Simulation summary

Task: estimate the r2SCAN+rVV10 shifted to the HSE06 gap result for KAgPS3 (space group C2/m).
Answer: zero-frequency electronic refractive index 2.26, high-frequency relative permittivity 5.10, n at 589 nm 2.38, optical birefringence (λ → ∞) 0.058, refractive-index anisotropy at 589 nm 0.111 and threshold energy for direct absorption of 1 per micrometer 2.62 eV